With PBEsol ΔSCF on r2SCAN+rVV10 geometries, we obtain for a surface Ru atom (bonded to H and 9 Ru, and to C of the adsorbate; 0.1 Å above the adsorbate-free surface's top heavy atom) beside the adsorbed product of the step OMe* → H2C=O* + H* (earlier: OMe is adsorbed alone) on bare Ru(0001) slab (adsorption density 0.99 nm⁻²) (remark: the product may have lower forms) an E$_{B}$(Ru 3d5/2) (E$_{F}$ = 0, calibrated to one experimental line) of 279.68 eV and a ruthenium 3d5/2 core-electron binding energy shift (ΔCEBE) from the same level in the substrate of -0.31 eV.
With r2SCAN-D4//ωB97X-D3(BJ), we obtain for gaseous N(OH) (name: hydroxonitrogen) (remark: not checked against measurements; more diffuse functions might bind the anion more; the ion is at best metastable) an adiabatic electron affinity of -0.27 eV and a first VDE of the corresponding monoanion of -0.10 eV.
Calculations on Ti at the coincidence interface of Cu(111) with Ti(0001) (one impurity atom per 0.66 nm², near-coincidence match of 4:3 surface cells, in-plane rotation 30°, misfit accommodated by straining the titanium -0.6% and -0.6%) with RPBE (remark: not checked against measurements; an idealized interface, with no sites tried inside the Ti) yield an energy change on moving the solute from a substitutional site in bulk Cu to the most stable segregation site of -0.09 eV.
Calculations on a polar o-phase (Pca21) Hf$_{0.5}$Zr$_{0.5}$O$_{2}$ (101) film with 8 layers of metal ions and vacuum on both sides (polarization along c, alternating Hf and Zr planes, 1 Cl⁻ adsorbed on the positive surface and as many H⁺ on the negative surface per 37 Å² cell) with r2SCAN+rVV10 (remark: not checked against measurements) yield a Δd_1,2/d$_{bulk}$ (cation layers counted from the positive-polarization face) of -10.2 %, a Δd_2,3/d$_{bulk}$ (cation layers counted from the positive-polarization face) of 3.7 %, a Δd_3,4/d$_{bulk}$ (cation layers counted from the positive-polarization face) of -3.3 %, a Δd_4,5/d$_{bulk}$ (cation layers counted from the positive-polarization face) of 2.4 %, a Δd_5,6/d$_{bulk}$ (cation layers counted from the positive-polarization face) of -2.3 % and a Δd_6,7/d$_{bulk}$ (cation layers counted from the positive-polarization face) of 5.0 %.
Calculations on the reaction Al* + 3 F* + 3 Zn(C2H5)2(g) → Al vacancy + Al(C2H5)3(g) + 3 ZnF(C2H5)(g) at a top Al atom (originally bonded to 4 F and 2 O) on amorphous AlOF (in a rebuilt form of the surface, 1.39 nm² cell) with ωB97M-V//r2SCAN+rVV10 (remark: r2SCAN+rVV10 missed its lab check on which materials etch; one site of one small amorphous model) yield an overall reaction energy per atom removed of 7.69 eV.
With r²SCAN, we obtain for interstitial H in amorphous In-Ga-Zn oxide (In:Ga:Zn = 2:3:1) (charge -1, with H bonded to Ga at 1.63 Å, In at 1.96 Å, and 2.59 Å from the nearest O) (remark: a learned potential made the glass; this method's wavenumbers just missed their lab check) a wavenumber of the stiffest harmonic H mode of 1715 cm^-1 and a Bader charge of the hydrogen atom of -0.45 e.
With r2SCAN+rVV10, we obtain for the reaction Si-H + H2 → Si-H + H2 of one molecule with one Si-H bond in amorphous Si:H at 10 at.% H concentration (cell composition H$_{12}$Si$_{108}$) (at one 1.5 Å bond picked for a low product, with the attacked Si bonded to 1 H and 3 Si, and the leaving H to 1 Si, in the product) (remark: a learned potential made the glass) an internuclear distance r between the target silicon and the molecule's hydrogen atom that attacks it of 1.50 angstrom.
Calculations on an interstitial N atom (N$_\text{i}$) in diamond cubic silicon (Fd$\bar{3}$m) (+1 charge state, excluding phonon scattering by free carriers) with HSE06 (partly with r2SCAN force constants) + T-matrix and Boltzmann transport (remark: the same calculation in r2SCAN missed its lab check on dopants that give free carriers; from a small supercell, whose images affect the defect strongly) yield a concentration of defects at which the phonon thermal conductivity at 300 K falls by 10% of 4.2e+18 per cm³ and a concentration of defects at which the phonon thermal conductivity at 300 K falls by 50% of 7.5e+19 per cm³.
Calculations on butylsilane adsorbed on amorphous Si$_{3}$N$_{4}$, surface groups: 4.3 NH$_{2}$/nm² + 4.3 NH/nm² (1.16 nm² surface unit cell) with optB88-vdW//r2SCAN+rVV10 (remark: not checked against measurements; one patch of a glass that a learned potential made; the slab has a lower form) yield a molecular ΔE$_{ads}$ (negative for binding) of -0.81 eV.
Calculations on ruthenium monosilicide(110) surface (Pm$\bar{3}$m) with r2SCAN+rVV10//rev-vdW-DF2 (remark: not checked against measurements) yield a surface energy σ of 2.06 J/m2.
Calculations on a free-standing (112) slab of tetragonal (P42/nmc) HfO$_{2}$ with 8 cation layers (indexed with a = 3.6 Å, b = 3.6 Å, c = 5.2 Å, 3 × (O → 2 F) per 36 Å² surface cell on each side) with r2SCAN+rVV10 (remark: not checked against measurements; the film left that phase as it relaxed, and what it became depends on the search) yield a Δd_1,2/d$_{bulk}$ (cation layers counted from the surface, average of both surfaces) of -3.9 %, a Δd_2,3/d$_{bulk}$ (cation layers counted from the surface, average of both surfaces) of 8.9 %, a Δd_3,4/d$_{bulk}$ (cation layers counted from the surface, average of both surfaces) of 5.9 % and a Δd_4,5/d$_{bulk}$ (cation layers counted from the surface, average of both surfaces) of -0.1 %.
Calculations on an isolated pair of neutral Si and La atoms (lowest electronic state found, positive if the La end is positive) with scalar-relativistic r2SCAN yield an electric dipole moment at an internuclear distance of 1.2 Å of 3.76 D, an electric dipole moment at an internuclear distance of 1.3 Å of 4.00 D, an electric dipole moment at an internuclear distance of 1.4 Å of 3.41 D, an electric dipole moment at an internuclear distance of 1.5 Å of 3.34 D, an electric dipole moment at an internuclear distance of 1.6 Å of 3.74 D and an electric dipole moment at an internuclear distance of 1.8 Å of 3.94 D.
With binary-encounter-Bethe (BEB) theory on Hartree-Fock orbitals with an ωB97M-V threshold, we obtain for gaseous AlMe(SH) (name: methyl(sulfanyl)aluminium) (remark: not checked against measurements) a total ionization cross section at an incident electron energy of 50 eV of 10.5 Å², a total ionization cross section at an incident electron energy of 70 eV of 10.5 Å², a total ionization cross section at an incident electron energy of 100 eV of 9.75 Å², a total ionization cross section at an incident electron energy of 200 eV of 7.22 Å², a total ionization cross section at an incident electron energy of 500 eV of 4.02 Å² and a total ionization cross section at an incident electron energy of 1000 eV of 2.38 Å².
Calculations on H out-diffusion at the stepped Mo(321) surface (most weakly bound atom of a 14.4 atoms/nm² H adlayer (8 per cell), the rest remaining adsorbed, from its most stable site at a depth of 2.15–4.3 Å to its most stable subsurface site within 2.15 Å of the surface) with r2SCAN+rVV10 on rescaled rev-vdW-DF2 geometries (remark: not checked against measurements) yield an overall ΔE‡ (no ZPE correction) of 0.28 eV.
With ωB97M-V//ωB97X-D3(BJ), we obtain for the gas-phase dissociation CuH(vtms) → CuH + SiMe3(vinyl) (vtms: vinyltrimethylsilane) (remark: not checked against measurements) an energy required to break the bond at T = 0 K of 1.18 eV.
Calculations on the gas-phase reaction Co(iPr-fmd)3 → Co(iPr-fmd)2 + iPr-fmd (iPr-fmd: N,N'-diisopropylformamidinato) with PBE0-D3(BJ) (remark: not checked against measurements; the functionals disagree widely) yield a BDE_298 of 138.1 kJ/mol and a ΔS(298 K, 1 bar) for the reaction of 290 J/(mol K).
Calculations on the etch step CHF3(g) → CHF2 (on 1 Cu) + F (on 3 Cu) (CHF3 breaking its C-F bond) on clean Cu(100) slab (surface unit cell of 1.01 nm²) with RPBE//r2SCAN+rVV10 (remark: not checked against measurements) yield an intrinsic activation energy (relative to the adsorbed reactant) of 1.69 eV, an E$_{TS}$ relative to the separated reactants of 1.89 eV, a reverse reaction barrier of 0.97 eV and an E$_{a}$,overall (largest rise from any state to a later one) of 1.89 eV.
Calculations on heavily bismuth-doped Si$_{3}$Ge (P-4m2) with 12.5% germanium-site substitution (1.5×10²¹ cm⁻³) (neutral dopants arranged periodically in an ordered alloy, fixed undoped r2SCAN cell, without spin-orbit interaction) with r²SCAN (remark: the same calculation in HSE06 missed its lab check; the Fermi level is uncertain; the sampled k-points may miss some valleys) yield a Fermi level relative to the valence band maximum of 0.958 eV.
With transition-state theory with Eckart tunneling on PBE0-D3(BJ)//ωB97X-D3(BJ), we obtain for the formation of Mo(OH)$_{2}$F$_{2}$ from MoO$_{2}$F$_{2}$ and H$_{2}$ via gas-phase addition (remark: not checked against measurements; needs a change of spin, so may be far slower; may be far slower at low pressure; a path in another spin may be far faster) a log10 of the high-pressure-limit rate constant (cm³ molecule⁻¹ s⁻¹) for the singlet pathway at 100 °C of -37.2, a log10 of the high-pressure-limit rate constant (cm³ molecule⁻¹ s⁻¹) for the singlet pathway at 200 °C of -32.6, a log10 of the high-pressure-limit rate constant (cm³ molecule⁻¹ s⁻¹) for the singlet pathway at 300 °C of -29.2 and a log10 of the high-pressure-limit rate constant (cm³ molecule⁻¹ s⁻¹) for the singlet pathway at 400 °C of -26.8.
With rev-vdW-DF2, we obtain for MoCl$_{5}$ adsorbed on the (110) facet of tetragonal-phase MoSi$_{2}$ terminated by molybdenum and silicon a minimum adsorbate–surface Mo–Si distance of 2.53 angstrom, a shortest Mo-Mo bond length at the adsorbate/surface interface of 3.12 angstrom, a minimum adsorbate–surface Cl–Si distance of 2.69 angstrom, a minimum adsorbate–surface Cl–Mo distance of 2.44 angstrom and a maximum Mo–Cl bond distance in the adsorbate of 2.56 angstrom.
With r2SCAN-D4//ωB97X-D3(BJ), we obtain for the gas-phase dissociative electron attachment e⁻ + SnH2Me2 → SnHMe2⁻ + H (remark: not checked against measurements) a thermochemical threshold at 0 K of 1.55 eV.
Calculations on Sc3Ni2Si3 (Cmcm) (r2SCAN structure, axes a < b < c) with HSE06 + Boltzmann transport with a constant mean free path (remark: not checked against measurements) yield a transverse orbital magnetoresistance ratio averaged over three axes for field times mean free path of 100 T nm of 0.49 %, a transverse orbital magnetoresistance ratio averaged over three axes for field times mean free path of 1000 T nm of 17 %, a relative resistivity change from orbital motion in a longitudinal magnetic field, averaged over three axes at Bℓ = 100 T nm of 0.16 % and a relative resistivity change from orbital motion in a longitudinal magnetic field, averaged over three axes at Bℓ = 1000 T nm of 3.9 %.
Calculations on gaseous AlH2(OtBu) (name: (tert-butoxo)dihydridoaluminium) with ωB97M-V//ωB97X-D3(BJ) (remark: the ion is at best metastable) yield an Al 3p character of the excess-electron orbital in the relaxed anion of 67 %, an Al 3s character of the excess-electron orbital in the relaxed anion of 14 %, a H 1s character of the excess-electron orbital in the relaxed anion of 8 %, an O 2p character of the excess-electron orbital in the relaxed anion of 5 %, an excess-electron orbital weight outside the occupied free-atom shells (relaxed anion) of 5 % and a root-mean-square orbital radius r$_{rms}$ of the excess electron (relaxed anion) of 2.3 angstrom.
With B3LYP-D4/C-PCM with no outer waters, we obtain for [GaF$_{3}$(OH)(H$_{2}$O)$_{2}$]- in aqueous media (six-coordinate octahedral, total spin 0) a shortest Ga–F bond distance of 1.881 angstrom, a largest gallium–fluorine bond distance of 1.887 angstrom, a d(Ga–OH) of 1.892 angstrom, a distance from Ga to the nearest coordinated water oxygen of 2.195 angstrom and a longest Ga–water bond distance of 2.246 angstrom.